At the r2SCAN meta-GGA level, intermetallic AgZn3Ga3 in P6_3/m, #176 shows a width of the hyperbolic frequency range of 0.00 eV and an average interband dielectric loss factor ε″ over the 800–2500 nm band of 103. At the r2SCAN+U level, the francium lithium plutonium iodide Fr2LiPuI6 in Fm-3m, #225 shows a main component V_zz of the EFG tensor at Fr of -0.124 ×10²¹ V/m², an EFG asymmetry (Fr) of 0.00, a main component V_zz of the EFG tensor at Li of -0.012 ×10²¹ V/m², an EFG asymmetry (Li) of 0.00, a size of the Li NMR quadrupolar coupling C_Q of 0.012 MHz and a highest nuclear quadrupole resonance frequency of lithium of 0.006 MHz. According to r2SCAN+rVV10 shifted to the HSE06 gap, ordered Rb0.2K0.8Cl in C2/m, #12 has an E_onset (direct absorption, α = 1/μm) of 6.54 eV, a calculated absorption onset relative to the band gap of 0.01 eV, an E_onset (direct absorption, α = 10/μm) of 7.27 eV, a 589 nm absorption coefficient due to k-conserving transitions of 0.00 per μm and an ideal solar cell efficiency η (thickness L = 0.5 μm, direct absorption) of 0.0 %. According to r2SCAN meta-GGA, YSiF7 in P2_1, #4 has a minimum silicon–fluorine bond distance d_min of 1.68 angstrom and a minimum yttrium–fluorine bond distance d_min of 2.16 angstrom. According to r2SCAN meta-GGA, intermetallic Mg7Ag3 in C2/m, #12 has an Im ε_inter at ħω = 0.5 eV of 86, an Im ε_inter at ħω = 0.75 eV of 58, an Im ε_inter at ħω = 1 eV of 55, an Im ε_inter at ħω = 1.25 eV of 39, an Im ε_inter at ħω = 1.5 eV of 35 and an Im ε_inter at ħω = 2 eV of 16. At the r2SCAN meta-GGA level, intermetallic NiZnAl4 in I4_1/amd, #141 shows an unscreened plasma frequency of 6.76 eV, a Fermi velocity v_F (rms) of 9.59 ×10⁵ m/s, a bulk resistivity × electron mean free path of 11.0 ×10⁻¹⁶ Ω m², a minimum plasma energy ħω_p of 6.62 eV, a maximum plasma frequency of 7.03 eV and a ρ × λ (best axis) of 10.6 ×10⁻¹⁶ Ω m². At the r2SCAN meta-GGA level, the rubidium osmium fluoride RbOsF6 in R-3, #148 shows a calculated direct band gap of 2.28 eV and a calculated E_gap with SO coupling of 1.82 eV. At the r2SCAN meta-GGA level, intermetallic Sc3Ag2Ga3 in Cmcm, #63 shows a colour parameter L* of 75, an a* value of 1, a b* coordinate in CIELAB colour space of 4 and a CIELAB chroma C* of 4. At the r2SCAN meta-GGA level, La3Ag2Au9 in Immm shows a main component V_zz of the EFG tensor at Ag of -3.60 ×10²¹ V/m² and an EFG asymmetry (Ag) of 0.93. At the r2SCAN meta-GGA level, the thallium silver aluminum fluoride Tl2AgAlF6 in Fm-3m, #225 shows a mean Bader effective charge Q_B of Tl of 0.89 e, a mean Bader effective charge Q_B of Ag of 0.80 e, a mean Bader effective charge Q_B of Al of 2.63 e and a mean Bader effective charge Q_B of F of -0.87 e. At the r2SCAN meta-GGA level, intermetallic SrAg2ZnSn in Imm2, #44 shows a Sr 4d PDOS at E_F (states/eV/Sr atom) of 0.40, an Ag 4d PDOS at E_F (states/eV/Ag atom) of 0.041, a Zn 3d PDOS at E_F (states/eV/Zn atom) of 0.007, a Sn 5s PDOS at E_F (states/eV/Sn atom) of 0.034 and a Sn 5p PDOS at E_F (states/eV/Sn atom) of 0.49. At the r2SCAN+rVV10 shifted to the HSE06 gap level, K5CuTeS2 in P4/mmm shows an ordinary index n_o at 589 nm (E ⊥ c) of 1.83 and a refractive index for 589 nm light polarised parallel to the c-axis of 1.91. According to r2SCAN+U+rVV10, (NH4)2Mn(H2P2O7)2·2H2O in P-1, #2 has a valence band edge splitting ΔE_v between spin channels of 1.91 eV and a fully spin-polarised energy range at the bottom of the conduction band of 0.11 eV. At the r2SCAN meta-GGA level, the scandium manganese cobalt carbide ScMnCoC2 in I-4m2, #119 shows an unscreened Drude plasma energy of 4.06 eV, a lowest bare plasma energy over all polarisations of 3.90 eV, a lowest volume plasmon energy E_p of 13.87 eV, a solar absorptance at zero transmittance of 48 %, a daylight transmittance of a 10 nm film of 25 % and a width of the hyperbolic frequency range of 0.00 eV. According to r2SCAN+rVV10, LiCsTeI6 in P312, #149 has an atomic volume of 47.1 Å³ per atom. According to r2SCAN+rVV10, the sodium lead iodide Na6PbI8 in Fm-3m, #225 has a main component V_zz of the EFG tensor at Na of 0.031 ×10²¹ V/m², an EFG asymmetry (Na) of 0.68, a size of the Na NMR quadrupolar coupling C_Q of 0.079 MHz, a highest nuclear quadrupole resonance frequency of sodium of 0.042 MHz and a main component V_zz of the EFG tensor at Pb of 0.00 ×10²¹ V/m².